1. the aqueous cleavage of the Ge-O bond of Ge(OH)3-OSi(OH)3 (a cluster model of SiGe's oxide) by HCl, 3 further explicit waters, etchant at 1 mol/L, its parts already together, associative path: LC-ωPBE-D3(BJ)/SMD//B3LYP-D4 (remark: this method missed its lab check) ΔG(separated reactants → product complex) at 25 °C 15.2 kJ/mol
2. gas-phase reaction [IrCl(PF3)2]2 → 2 IrCl(PF3)2: a collision-limit estimate on PBE0-D3(BJ) (remark: not checked against measurements) log10 of an upper bound on the high-pressure rate constant in s⁻¹ at 200 °C -2.8, log10 of an upper bound on the high-pressure rate constant in s⁻¹ at 300 °C 1.1, log10 of an upper bound on the high-pressure rate constant in s⁻¹ at 400 °C 3.9
3. WF6 adsorbed on bare wurtzite ZnO(10-10), coverage 0.75 per nm², intact: r²SCAN+rVV10 (remark: a bond of the surface opens) surface distortion energy 2.67 eV, adsorbate preparation energy 3.87 eV, interaction energy of the deformed adsorbate and surface -8.69 eV, E<sub>c</sub>^nl contribution to E<sub>ads</sub> -0.43 eV
4. non-crystalline Si<sub>3</sub>N<sub>4</sub> with 4.3 surface NH<sub>2</sub> and 4.3 surface NH per square nanometer, reaction Ru(tmm)(CO)3 → Ru(tmm)(CO)2* + CO (Ru(tmm)(CO)3 = tricarbonyl(trimethylenemethane)ruthenium) at a full inhibitor layer of acetic acid (bound by AcOH + NH2* → C2H3O2* + NH3; 4.3 per nm²), 1.16 nm² cell: ωB97M-V//r²SCAN+rVV10 (remark: not checked against measurements; its edge-sharing tetrahedra may be unusually reactive; one patch of a glass that a learned potential made; the slab has a lower form) overall energy change of reaction from isolated reactants to isolated products 0.98 eV
5. titanium-doped tetragonal-phase ZrO<sub>2</sub> (P42/nmc), doping level 6.25% of cation sites, clamped to the polar phase's (001) plane at 0% biaxial strain, in its own lowest orientation, one quasi-random Zr30Ti2O64 cell: HSE06 on r²SCAN+rVV10 geometries (remark: not checked against measurements) E<sub>HOMO</sub> − E<sub>HOMO</sub>(polar Pca2_1 film), anion-aligned -0.16 eV, CBM position referenced to the CBM of the polar Pca21 film, using anion alignment 0.33 eV
6. monoclinic hafnium oxide, interstitial copper atom (Cu<sub>i</sub>), net spin 0 μB at charge +1 and 1 μB at charge 0: HSE06 + one-dimensional multiphonon theory (remark: one charge is never the lowest (negative U); from an extrapolated curve; near or past the s-wave limit, so it only shows fast capture; such values missed their lab check badly, and real capture can be far faster) direct non-radiative multiphonon capture cross-section for electrons at 300 K, defect initially in charge state +1 3.2e-13 cm², direct non-radiative multiphonon capture cross-section for electrons at 150 K, defect initially in charge state +1 6.3e-13 cm², direct non-radiative multiphonon capture cross-section for electrons at 450 K, defect initially in charge state +1 2.2e-13 cm², direct multiphonon rate coefficient for electron capture at T = 300 K into the defect with initial charge q = +1 3e-06 cm³/s, E<sub>σ</sub> for electron capture near 300 K, initial charge state q = +1 -0.02 eV
7. SiMe2(NMe2)2 adsorbed on amorphous SiO2 with 2.1 OSiMe3 and 2.1 OH per nm², coverage 0.69 per nm², intact: r²SCAN+rVV10 (remark: not checked against measurements; one small patch, and a learned potential made the glass; the surface is metastable, as it has a lower form) adsorption energy (negative if bound) -0.77 eV
8. bare Mo(110), reaction Mo(CO)6 → Mo(CO)6* (between the inhibitors) at a full inhibitor layer of pyridine (bound by pyridine → C5H4N* + ½ H2; 4.6 per nm²), less one molecule per cell,, 1.54 nm² cell: optB88-vdW//r²SCAN+rVV10 (remark: not checked against measurements; other bonds change too) reaction energy to the adsorbed products, relative to the separated reactants -1.57 eV